We ran HSE06 on monoclinic Ba<sub>2</sub>YAg<sub>5</sub>S<sub>6</sub> (C2/m) and found that its calculated energy gap is 2.24 eV.
We ran r²SCAN on monoclinic NiBiAs (P2<sub>1</sub>/c) and found that its resistivity × MFP, worst axis is 18.1 ×10⁻¹⁶ Ω m².